Calculated properties

bare Co(0001) versus amorphous SiO2 with 4.1 OH per nm², initial uptake of MoCl5 with no inhibitor, precursor at 10 Pa by transition-state theory on rev-vdW-DF2//r2SCAN+rVV10 (no better than guessing on published processes) (remark: this method missed its lab check on sticking probabilities; first steps on ideal surfaces, not a film's selectivity; one patch of a glass that a learned potential made; the slab has a lower form; this approach missed its lab check on selectivity; uptake on Co(0001) may be too high; uptake on SiO2 may be too low) -> log10 of the uptake rate on Co(0001) over that on SiO2 (250 °C) 2.0, log10 of the uptake rate on Co(0001) over that on SiO2 (400 °C) 2.5, log10 of the uptake rate on Co(0001) over that on SiO2 (550 °C) 2.8